hydroxylated bixbyite Y2O3(111), with 3.1 bridging OH per nm², reaction OH* + MeOH → OMe* + H2O (surface group's replacement), 1.94 nm² cell / r2SCAN+rVV10 / ΔE_ZPE for the forward barrier from the adsorbed state -0.07 eV / ZPE contribution to the barrier height measured from the separated reactants -0.06 eV / ΔE_ZPE for reactant adsorption before reaction 0.02 eV